Computed values

L10 PdAg by revTPSS (remark: doubtful: it includes the strain energy of another functional's geometry) → energy of mixing from Ag and Pd in the Fm-3m structure -36.15 meV/atom